{"compound": "Y2Ir5B4", "space_group": "Fmmm", "system": "(111) surface, ending in half a plane of Ir over Y", "method": "r2SCAN", "surface formation energy [J/m2]": 2.2}
{"compound": "Lu₃Cu₄Si₄", "space_group": "Immm, no. 71", "system": "(1 0 0) surface, Lu₃Cu₄Si₄-terminated, with Lu₃Cu₄Si₄ beneath", "method": "r2SCAN", "surface formation energy [J/m2]": 1.9}
{"compound": "molybdenite (MoS₂)", "space_group": "P6₃/mmc, no. 194", "system": "Cl_S center", "method": "HSE06", "(0/+1) CTL above the VBM [eV]": 0.87, "(0/+1) CTL below the CBM [eV]": 0.59}
{"compound": "Bi2O2S", "space_group": "Pnnm", "system": "(100) surface, ending in O over Bi and S", "method": "r2SCAN", "occupied surface-state energy referenced to the valence band top [eV]": 0.16, "half the trace of the surface stress tensor (tensile positive) [N/m]": 0.8}